DFT results

With rev-vdW-DF2, we obtain for the reaction Rh(MeCp)(chd)* → Rh(MeCp)* + chd* on Rh(100) (chd: 1,3-cyclohexadiene) (remark: this method missed its lab check; an adsorbed state has a lower form, perhaps behind a barrier; the path may rise further; only an estimate, as no saddle converged) an activation energy (E_a) relative to the adsorbed reactant state of 0.55 eV.

With optB88-vdW//rev-vdW-DF2, we obtain for breakdown of IrCl(CO)3* into IrCl(CO)2* and CO* on an Ir(111) surface carrying a preadsorbed Si layer of 7.8 atoms per nm² (1.03 nm² of surface per periodic cell) (remark: the same calculation in rev-vdW-DF2 missed its lab check on clean surfaces' barriers; a bond is so stretched that an adsorbate may be little more than its pieces; it may split as it lands; the barrier may be far too high, as the path may not begin at the reactant's lowest pose; only an estimate, as no saddle converged) an activation energy (E_a) relative to the adsorbed reactant state of 0.64 eV.